monoclinic FeZr₂Si₂ in C2/m was studied in MS0 (remark: doubtful: it includes the strain energy of another functional's geometry), where its formation enthalpy equals -0.7 eV/atom.